r²SCAN + T-matrix and Boltzmann transport predicts that Al-site Mo (Mo_Al) in 2H-aluminum nitride (charge state +3, free-carrier scattering neglected, defect concentration 1 × 10²⁰ cm⁻³) (remark: this method missed its lab check on dopants that give free carriers; the defect's scattering is probably a little low) has a mean inverse phonon lifetime at 2 THz from defect-induced force-constant changes alone of 0.40 ns⁻¹, a mean inverse phonon lifetime at 3 THz from defect-induced force-constant changes alone of 2.0 ns⁻¹, a mean inverse phonon lifetime at 4 THz from defect-induced force-constant changes alone of 6.2 ns⁻¹, a mean inverse phonon lifetime at 6 THz from defect-induced force-constant changes alone of 30 ns⁻¹, a mean inverse phonon lifetime at 8 THz from defect-induced force-constant changes alone of 110 ns⁻¹ and a mean inverse phonon lifetime at 12 THz from defect-induced force-constant changes alone of 160 ns⁻¹.

HSE06 (partly with r²SCAN force constants) + T-matrix and Boltzmann transport gives O-site N (N_O) in ZnInGaO4 (indium gallium zinc oxide) (R3m, rhombohedral) (ordered model, neutral defect with 1 unpaired electron, O site with 3 Ga and 1 Zn nearest neighbors, defect density 1e20 cm⁻³) (remark: the same calculation in r2SCAN missed its lab check; leaves out scattering by the defect's spin or reorientation; the real, disordered material conducts heat much less well) a mean inverse phonon lifetime at 0.5 THz from defect-induced force-constant changes alone of 0.00089 ns⁻¹, a mean inverse phonon lifetime at 1 THz from defect-induced force-constant changes alone of 0.018 ns⁻¹, a mean inverse phonon lifetime at 1.5 THz from defect-induced force-constant changes alone of 0.11 ns⁻¹, a mean inverse phonon lifetime at 2 THz from defect-induced force-constant changes alone of 0.46 ns⁻¹, a mean inverse phonon lifetime at 3 THz from defect-induced force-constant changes alone of 14 ns⁻¹ and a mean inverse phonon lifetime at 4 THz from defect-induced force-constant changes alone of 6.0 ns⁻¹.

HSE06 (partly with r²SCAN force constants) + T-matrix and Boltzmann transport predicts that In-site W (W_In) in bixbyite indium oxide (1 × 10²⁰ cm⁻³ defects in the +3 charge state on C2 indium sites, excluding phonon scattering by free carriers) (remark: the same calculation in r2SCAN missed its lab check on dopants that give free carriers; the defect's scattering is probably a little low) has a mean inverse phonon lifetime at 0.5 THz from defect-induced force-constant changes alone of 0.079 ns⁻¹, a mean inverse phonon lifetime at 1 THz from defect-induced force-constant changes alone of 1.2 ns⁻¹, a mean inverse phonon lifetime at 1.5 THz from defect-induced force-constant changes alone of 5.9 ns⁻¹, a mean inverse phonon lifetime at 2 THz from defect-induced force-constant changes alone of 22 ns⁻¹, a mean inverse phonon lifetime at 3 THz from defect-induced force-constant changes alone of 120 ns⁻¹ and a mean inverse phonon lifetime at 4 THz from defect-induced force-constant changes alone of 120 ns⁻¹.

PBEsol (partly with r²SCAN force constants) + T-matrix and Boltzmann transport gives P on Ga's site in zinc-blende GaSb (F-43m) (neutral, 1e20 defects/cm³) (remark: the same calculation in r2SCAN missed its lab check; rough, as its electronic state depends on the k-points; the host's gap nearly or wholly closes in this functional; the force constants are rough) a mean inverse phonon lifetime at 0.5 THz from defect-induced force-constant changes alone of 1.1 ns⁻¹, a mean inverse phonon lifetime at 1 THz from defect-induced force-constant changes alone of 83 ns⁻¹, a mean inverse phonon lifetime at 1.5 THz from defect-induced force-constant changes alone of 56 ns⁻¹, a mean inverse phonon lifetime at 2 THz from defect-induced force-constant changes alone of 36 ns⁻¹ and a mean inverse phonon lifetime at 3 THz from defect-induced force-constant changes alone of 14 ns⁻¹.

r²SCAN + T-matrix and Boltzmann transport predicts that Si-site Ru (Ru_Si) in 3C-silicon carbide (F-43m, cubic) (neutral defects at 1e20 cm⁻³) (remark: this method missed its lab check) has a mean inverse phonon lifetime at 2 THz from defect-induced force-constant changes alone of 0.033 ns⁻¹, a mean inverse phonon lifetime at 3 THz from defect-induced force-constant changes alone of 0.19 ns⁻¹, a mean inverse phonon lifetime at 4 THz from defect-induced force-constant changes alone of 0.76 ns⁻¹, a mean inverse phonon lifetime at 6 THz from defect-induced force-constant changes alone of 12 ns⁻¹, a mean inverse phonon lifetime at 8 THz from defect-induced force-constant changes alone of 130 ns⁻¹ and a mean inverse phonon lifetime at 12 THz from defect-induced force-constant changes alone of 51 ns⁻¹.

r²SCAN + T-matrix and Boltzmann transport gives Ti on B's site in zinc-blende BP (F-43m) (charge +1, Ti relaxed off the site, no free-carrier scattering, 1e20 defects/cm³) (remark: this method missed its lab check on dopants that give free carriers) a mean inverse phonon lifetime at 1.5 THz from defect-induced force-constant changes alone of 0.13 ns⁻¹, a mean inverse phonon lifetime at 2 THz from defect-induced force-constant changes alone of 0.42 ns⁻¹, a mean inverse phonon lifetime at 3 THz from defect-induced force-constant changes alone of 2.3 ns⁻¹, a mean inverse phonon lifetime at 4 THz from defect-induced force-constant changes alone of 8.7 ns⁻¹, a mean inverse phonon lifetime at 6 THz from defect-induced force-constant changes alone of 110 ns⁻¹ and a mean inverse phonon lifetime at 8 THz from defect-induced force-constant changes alone of 170 ns⁻¹.

PBEsol (partly with r²SCAN force constants) + T-matrix and Boltzmann transport gives a P interstitial (P_i) in MgO (magnesium oxide) (Fm-3m, cubic) (charge state +3, free-carrier scattering neglected, defect concentration 1 × 10²⁰ cm⁻³) (remark: the same calculation in r2SCAN missed its lab check on dopants that give free carriers; the defect's scattering is probably a little low) a mean inverse phonon lifetime at 2 THz from defect-induced force-constant changes alone of 20 ns⁻¹, a mean inverse phonon lifetime at 3 THz from defect-induced force-constant changes alone of 110 ns⁻¹, a mean inverse phonon lifetime at 4 THz from defect-induced force-constant changes alone of 250 ns⁻¹, a mean inverse phonon lifetime at 6 THz from defect-induced force-constant changes alone of 360 ns⁻¹, a mean inverse phonon lifetime at 8 THz from defect-induced force-constant changes alone of 300 ns⁻¹ and a mean inverse phonon lifetime at 12 THz from defect-induced force-constant changes alone of 350 ns⁻¹.

PBEsol (partly with r²SCAN force constants) + T-matrix and Boltzmann transport predicts that Zn-site Mg (Mg_Zn) in cubic zinc selenide (neutral defects at 1e20 cm⁻³) (remark: the same calculation in r2SCAN missed its lab check) has a mean inverse phonon lifetime at 0.5 THz from defect-induced force-constant changes alone of 0.014 ns⁻¹, a mean inverse phonon lifetime at 1 THz from defect-induced force-constant changes alone of 0.40 ns⁻¹, a mean inverse phonon lifetime at 1.5 THz from defect-induced force-constant changes alone of 8.8 ns⁻¹, a mean inverse phonon lifetime at 2 THz from defect-induced force-constant changes alone of 18 ns⁻¹ and a mean inverse phonon lifetime at 3 THz from defect-induced force-constant changes alone of 3.7 ns⁻¹.

PBEsol (partly with r²SCAN force constants) + T-matrix and Boltzmann transport predicts that Er on Ga's site in zinc-blende GaAs (F-43m) (neutral, 1e20 defects/cm³) (remark: the same calculation in r2SCAN missed its lab check; from a small supercell, whose images affect the defect strongly) has a mean inverse phonon lifetime at 0.5 THz from defect-induced force-constant changes alone of 0.21 ns⁻¹, a mean inverse phonon lifetime at 1 THz from defect-induced force-constant changes alone of 6.5 ns⁻¹, a mean inverse phonon lifetime at 1.5 THz from defect-induced force-constant changes alone of 170 ns⁻¹, a mean inverse phonon lifetime at 2 THz from defect-induced force-constant changes alone of 89 ns⁻¹, a mean inverse phonon lifetime at 3 THz from defect-induced force-constant changes alone of 44 ns⁻¹ and a mean inverse phonon lifetime at 4 THz from defect-induced force-constant changes alone of 4.6 ns⁻¹.

r²SCAN + T-matrix and Boltzmann transport predicts that Al-site W (W_Al) in sapphire (alumina) (neutral defect with 3 unpaired electrons, concentration 1 × 10²⁰ cm⁻³) (remark: this method missed its lab check; leaves out scattering by the defect's spin or reorientation) has a mean inverse phonon lifetime at 2 THz from defect-induced force-constant changes alone of 0.47 ns⁻¹, a mean inverse phonon lifetime at 3 THz from defect-induced force-constant changes alone of 2.5 ns⁻¹, a mean inverse phonon lifetime at 4 THz from defect-induced force-constant changes alone of 8.0 ns⁻¹, a mean inverse phonon lifetime at 6 THz from defect-induced force-constant changes alone of 39 ns⁻¹, a mean inverse phonon lifetime at 8 THz from defect-induced force-constant changes alone of 63 ns⁻¹ and a mean inverse phonon lifetime at 12 THz from defect-induced force-constant changes alone of 110 ns⁻¹.

HSE06 (partly with r²SCAN force constants) + T-matrix and Boltzmann transport predicts that As-site H (H_As) in c-boron arsenide (q = -1, spin 1/2, with off-center relaxation of H, defects at 1×10²⁶ m⁻³, phonon-electron scattering omitted) (remark: the same calculation in r2SCAN missed its lab check on dopants that give free carriers; leaves out scattering by the defect's spin or reorientation) has a mean inverse phonon lifetime at 1.5 THz from defect-induced force-constant changes alone of 1.5 ns⁻¹, a mean inverse phonon lifetime at 2 THz from defect-induced force-constant changes alone of 28 ns⁻¹, a mean inverse phonon lifetime at 3 THz from defect-induced force-constant changes alone of 38 ns⁻¹, a mean inverse phonon lifetime at 4 THz from defect-induced force-constant changes alone of 110 ns⁻¹, a mean inverse phonon lifetime at 6 THz from defect-induced force-constant changes alone of 78 ns⁻¹ and a mean inverse phonon lifetime at 8 THz from defect-induced force-constant changes alone of 83 ns⁻¹.

HSE06 (partly with r²SCAN force constants) + T-matrix and Boltzmann transport predicts that Sc on C's site in C (Fd-3m) (charge +1, no free-carrier scattering, 1e20 defects/cm³) (remark: the same calculation in r2SCAN missed its lab check on dopants that give free carriers; rough, as its electronic state depends on the k-points) has a mean inverse phonon lifetime at 4 THz from defect-induced force-constant changes alone of 0.91 ns⁻¹, a mean inverse phonon lifetime at 6 THz from defect-induced force-constant changes alone of 7.9 ns⁻¹, a mean inverse phonon lifetime at 8 THz from defect-induced force-constant changes alone of 60 ns⁻¹, a mean inverse phonon lifetime at 12 THz from defect-induced force-constant changes alone of 170 ns⁻¹, a mean inverse phonon lifetime at 16 THz from defect-induced force-constant changes alone of 200 ns⁻¹ and a mean inverse phonon lifetime at 24 THz from defect-induced force-constant changes alone of 140 ns⁻¹.

PBEsol (partly with r²SCAN force constants) + T-matrix and Boltzmann transport gives Zn-site C (C_Zn) in B4 zinc oxide (1E20 defects/cm3 of charge +2, C relaxes away from the ideal site, phonon scattering by carriers not included) (remark: the same calculation in r2SCAN missed its lab check on dopants that give free carriers; the defect's scattering is probably a little low; rough, as an atom is too loosely held to be harmonic) a mean inverse phonon lifetime at 1.5 THz from defect-induced force-constant changes alone of 140 ns⁻¹, a mean inverse phonon lifetime at 2 THz from defect-induced force-constant changes alone of 99 ns⁻¹, a mean inverse phonon lifetime at 3 THz from defect-induced force-constant changes alone of 110 ns⁻¹ and a mean inverse phonon lifetime at 4 THz from defect-induced force-constant changes alone of 110 ns⁻¹.

HSE06 (partly with r²SCAN force constants) + T-matrix and Boltzmann transport gives an O interstitial (O_i) in cubic aluminum arsenide (charge state -2, free-carrier scattering neglected, defect concentration 1 × 10²⁰ cm⁻³) (remark: the same calculation in r2SCAN missed its lab check on dopants that give free carriers; the defect's scattering is probably a little low) a mean inverse phonon lifetime at 0.5 THz from defect-induced force-constant changes alone of 0.040 ns⁻¹, a mean inverse phonon lifetime at 1 THz from defect-induced force-constant changes alone of 0.71 ns⁻¹, a mean inverse phonon lifetime at 1.5 THz from defect-induced force-constant changes alone of 3.9 ns⁻¹, a mean inverse phonon lifetime at 2 THz from defect-induced force-constant changes alone of 15 ns⁻¹, a mean inverse phonon lifetime at 3 THz from defect-induced force-constant changes alone of 98 ns⁻¹ and a mean inverse phonon lifetime at 4 THz from defect-induced force-constant changes alone of 130 ns⁻¹.

HSE06 (partly with r²SCAN force constants) + T-matrix and Boltzmann transport gives As-site Ge (Ge_As) in zincblende indium arsenide (F-43m, cubic) (charge state -1, free-carrier scattering neglected, defect concentration 1 × 10²⁰ cm⁻³) (remark: the same calculation in r2SCAN missed its lab check on dopants that give free carriers; the defect's scattering is probably a little low; the change in the bonds probably reaches beyond the atoms calculated) a mean inverse phonon lifetime at 0.5 THz from defect-induced force-constant changes alone of 0.0064 ns⁻¹, a mean inverse phonon lifetime at 1 THz from defect-induced force-constant changes alone of 0.23 ns⁻¹, a mean inverse phonon lifetime at 1.5 THz from defect-induced force-constant changes alone of 10 ns⁻¹ and a mean inverse phonon lifetime at 2 THz from defect-induced force-constant changes alone of 9.6 ns⁻¹.

HSE06 (partly with r²SCAN force constants) + T-matrix and Boltzmann transport predicts that B on P's site in zinc-blende InP (F-43m) (charge -2, no free-carrier scattering, 1e20 defects/cm³) (remark: the same calculation in r2SCAN missed its lab check on dopants that give free carriers; the defect's scattering is probably a little low) has a mean inverse phonon lifetime at 0.5 THz from defect-induced force-constant changes alone of 0.0038 ns⁻¹, a mean inverse phonon lifetime at 1 THz from defect-induced force-constant changes alone of 0.13 ns⁻¹, a mean inverse phonon lifetime at 1.5 THz from defect-induced force-constant changes alone of 4.8 ns⁻¹, a mean inverse phonon lifetime at 2 THz from defect-induced force-constant changes alone of 36 ns⁻¹ and a mean inverse phonon lifetime at 3 THz from defect-induced force-constant changes alone of 40 ns⁻¹.

PBEsol (partly with r²SCAN force constants) + T-matrix and Boltzmann transport gives P-site O (O_P) in zincblende aluminum phosphide (F-43m, cubic) (1E20 defects/cm3 of charge -1, O relaxes away from the ideal site, phonon scattering by carriers not included) (remark: the same calculation in r2SCAN missed its lab check on dopants that give free carriers; the defect's scattering is probably a little low) a mean inverse phonon lifetime at 1 THz from defect-induced force-constant changes alone of 0.27 ns⁻¹, a mean inverse phonon lifetime at 1.5 THz from defect-induced force-constant changes alone of 1.8 ns⁻¹, a mean inverse phonon lifetime at 2 THz from defect-induced force-constant changes alone of 9.2 ns⁻¹, a mean inverse phonon lifetime at 3 THz from defect-induced force-constant changes alone of 90 ns⁻¹, a mean inverse phonon lifetime at 4 THz from defect-induced force-constant changes alone of 110 ns⁻¹ and a mean inverse phonon lifetime at 6 THz from defect-induced force-constant changes alone of 160 ns⁻¹.

HSE06 (partly with r²SCAN force constants) + T-matrix and Boltzmann transport predicts that Sb on B's site in BN (F-43m) (charge +2, no free-carrier scattering, 1e20 defects/cm³) (remark: the same calculation in r2SCAN missed its lab check on dopants that give free carriers; the defect's scattering is probably a little low; from a small supercell, whose images affect the defect strongly) has a mean inverse phonon lifetime at 3 THz from defect-induced force-constant changes alone of 0.16 ns⁻¹, a mean inverse phonon lifetime at 4 THz from defect-induced force-constant changes alone of 0.52 ns⁻¹, a mean inverse phonon lifetime at 6 THz from defect-induced force-constant changes alone of 3.2 ns⁻¹, a mean inverse phonon lifetime at 8 THz from defect-induced force-constant changes alone of 14 ns⁻¹, a mean inverse phonon lifetime at 12 THz from defect-induced force-constant changes alone of 150 ns⁻¹ and a mean inverse phonon lifetime at 16 THz from defect-induced force-constant changes alone of 130 ns⁻¹.

r²SCAN + T-matrix and Boltzmann transport gives Hf on Ge's site in zinc-blende GeSi (F-43m) (ordered model, neutral, Hf relaxed off the site, 1e20 defects/cm³) (remark: this method missed its lab check; the real, disordered material conducts heat much less well) a mean inverse phonon lifetime at 0.5 THz from defect-induced force-constant changes alone of 0.060 ns⁻¹, a mean inverse phonon lifetime at 1 THz from defect-induced force-constant changes alone of 1.2 ns⁻¹, a mean inverse phonon lifetime at 1.5 THz from defect-induced force-constant changes alone of 12 ns⁻¹, a mean inverse phonon lifetime at 2 THz from defect-induced force-constant changes alone of 95 ns⁻¹, a mean inverse phonon lifetime at 3 THz from defect-induced force-constant changes alone of 99 ns⁻¹ and a mean inverse phonon lifetime at 4 THz from defect-induced force-constant changes alone of 64 ns⁻¹.

r²SCAN + T-matrix and Boltzmann transport gives a substitutional C atom (C_Si) in c-silicon (neutral defects at 1e20 cm⁻³) (remark: this method missed its lab check) a mean inverse phonon lifetime at 1 THz from defect-induced force-constant changes alone of 0.012 ns⁻¹, a mean inverse phonon lifetime at 1.5 THz from defect-induced force-constant changes alone of 0.070 ns⁻¹, a mean inverse phonon lifetime at 2 THz from defect-induced force-constant changes alone of 0.28 ns⁻¹, a mean inverse phonon lifetime at 3 THz from defect-induced force-constant changes alone of 2.9 ns⁻¹, a mean inverse phonon lifetime at 4 THz from defect-induced force-constant changes alone of 26 ns⁻¹ and a mean inverse phonon lifetime at 6 THz from defect-induced force-constant changes alone of 99 ns⁻¹.

PBEsol (partly with r²SCAN force constants) + T-matrix and Boltzmann transport predicts that Hf-site La (La_Hf) in monoclinic hafnium oxide (charge state -1, free-carrier scattering neglected, defect concentration 1 × 10²⁰ cm⁻³) (remark: the same calculation in r2SCAN missed its lab check on dopants that give free carriers; the defect's scattering is probably a little low; the host's anharmonic force constants fit less well than usual) has a mean inverse phonon lifetime at 1.5 THz from defect-induced force-constant changes alone of 5.1 ns⁻¹, a mean inverse phonon lifetime at 2 THz from defect-induced force-constant changes alone of 24 ns⁻¹, a mean inverse phonon lifetime at 3 THz from defect-induced force-constant changes alone of 53 ns⁻¹, a mean inverse phonon lifetime at 4 THz from defect-induced force-constant changes alone of 56 ns⁻¹, a mean inverse phonon lifetime at 6 THz from defect-induced force-constant changes alone of 68 ns⁻¹ and a mean inverse phonon lifetime at 8 THz from defect-induced force-constant changes alone of 91 ns⁻¹.

HSE06 (partly with r²SCAN force constants) + T-matrix and Boltzmann transport gives Sn-site Sc (Sc_Sn) in tetragonal rutile tin dioxide (charge state -1, free-carrier scattering neglected, defect concentration 1 × 10²⁰ cm⁻³) (remark: the same calculation in r2SCAN missed its lab check on dopants that give free carriers; the defect's scattering is probably a little low) a mean inverse phonon lifetime at 1.5 THz from defect-induced force-constant changes alone of 0.081 ns⁻¹, a mean inverse phonon lifetime at 2 THz from defect-induced force-constant changes alone of 0.33 ns⁻¹, a mean inverse phonon lifetime at 3 THz from defect-induced force-constant changes alone of 10 ns⁻¹, a mean inverse phonon lifetime at 4 THz from defect-induced force-constant changes alone of 17 ns⁻¹, a mean inverse phonon lifetime at 6 THz from defect-induced force-constant changes alone of 20 ns⁻¹ and a mean inverse phonon lifetime at 8 THz from defect-induced force-constant changes alone of 36 ns⁻¹.

PBEsol (partly with r²SCAN force constants) + T-matrix and Boltzmann transport predicts that interstitial Zn in β-Si3N4 (P63/m) (charge +2, no free-carrier scattering, 1e20 defects/cm³) (remark: the same calculation in r2SCAN missed its lab check on dopants that give free carriers; the defect's scattering is probably a little low; this method makes the pure crystal's conductivity far too high; rough, as an atom is too loosely held to be harmonic) has a mean inverse phonon lifetime at 2 THz from defect-induced force-constant changes alone of 0.41 ns⁻¹, a mean inverse phonon lifetime at 3 THz from defect-induced force-constant changes alone of 3.5 ns⁻¹, a mean inverse phonon lifetime at 4 THz from defect-induced force-constant changes alone of 4.5 ns⁻¹, a mean inverse phonon lifetime at 6 THz from defect-induced force-constant changes alone of 36 ns⁻¹, a mean inverse phonon lifetime at 8 THz from defect-induced force-constant changes alone of 71 ns⁻¹ and a mean inverse phonon lifetime at 12 THz from defect-induced force-constant changes alone of 71 ns⁻¹.

HSE06 (partly with r²SCAN force constants) + T-matrix and Boltzmann transport predicts that O-site S (S_O) in argutite (germanium dioxide) (neutral defects at 1e20 cm⁻³) (remark: the same calculation in r2SCAN missed its lab check) has a mean inverse phonon lifetime at 1.5 THz from defect-induced force-constant changes alone of 0.58 ns⁻¹, a mean inverse phonon lifetime at 2 THz from defect-induced force-constant changes alone of 2.0 ns⁻¹, a mean inverse phonon lifetime at 3 THz from defect-induced force-constant changes alone of 20 ns⁻¹, a mean inverse phonon lifetime at 4 THz from defect-induced force-constant changes alone of 77 ns⁻¹, a mean inverse phonon lifetime at 6 THz from defect-induced force-constant changes alone of 80 ns⁻¹ and a mean inverse phonon lifetime at 8 THz from defect-induced force-constant changes alone of 67 ns⁻¹.